{"formula": "Sc2AlTl", "sg": "Fm-3m, no. 225", "xc": "PET-OMat-S (machine-learned potential)", "lowest optical phonon at the zone centre (negative if imaginary) [cm⁻¹]": 134.3}
{"formula": "Ta2TiVSi4", "sg": "Pmm2, no. 25", "xc": "PBEsol", "lowest optical phonon at the zone centre (negative if imaginary) [cm⁻¹]": 108.7}
{"formula": "WNi2", "sg": "Immm, no. 71", "case": "+1% isotropic strain within the (001) plane", "xc": "PBEsol", "lowest optical phonon at the zone centre (negative if imaginary) [cm⁻¹]": 137.5}
{"formula": "AgInI4", "sg": "I-4, no. 82", "case": "at a pressure of 3 GPa", "xc": "PBEsol+D3(BJ)", "lowest optical phonon at the zone centre (negative if imaginary) [cm⁻¹]": 35.97}
{"formula": "PdTe5", "sg": "P2/m, no. 10", "xc": "PET-OMAD-S (machine-learned potential)", "lowest optical phonon at the zone centre (negative if imaginary) [cm⁻¹]": 61.19}
{"formula": "Cu4ZrS4", "sg": "I-42m", "case": "-1.6% biaxial strain in the (110) plane", "xc": "r2SCAN", "lowest optical phonon at the zone centre (negative if imaginary) [cm⁻¹]": 43.22, "mean electronic relative permittivity": 8.250, "long-wavelength refractive index (mean over directions)": 2.872}
{"formula": "KGa2F7", "sg": "Cmmm, no. 65", "xc": "PBEsol", "lowest optical phonon at the zone centre (negative if imaginary) [cm⁻¹]": 76.02, "mean electronic relative permittivity": 2.419, "long-wavelength refractive index (mean over directions)": 1.555}
{"formula": "Sr4GeS5", "sg": "I4/mmm", "xc": "r2SCAN", "lowest optical phonon at the zone centre (negative if imaginary) [cm⁻¹]": -199.3, "mean electronic relative permittivity": 6.583, "long-wavelength refractive index (mean over directions)": 2.566}
{"formula": "CsTiO6I", "sg": "P312, no. 149", "xc": "MACE-MPA-0+D3(BJ) (machine-learned potential)", "lowest optical phonon at the zone centre (negative if imaginary) [cm⁻¹]": 42.67}
{"formula": "Hg3S2Se", "sg": "Imm2, no. 44", "xc": "PBEsol", "lowest optical phonon at the zone centre (negative if imaginary) [cm⁻¹]": 22.61}
{"formula": "SbPO2F6", "sg": "P-1, no. 2", "xc": "HSE06+D3(BJ)", "lowest optical phonon at the zone centre (negative if imaginary) [cm⁻¹]": 32.31}
{"formula": "Cs2Li4AsSb", "sg": "Pmm2, no. 25", "xc": "PET-MAD-S 1.6 (machine-learned potential)", "lowest optical phonon at the zone centre (negative if imaginary) [cm⁻¹]": 35.94}